[HSE06] Hf₇TiC₂N₂ in Pmm2: electronic density of states near the Fermi level (within about 0.4 eV) = 0.342 states/eV per atom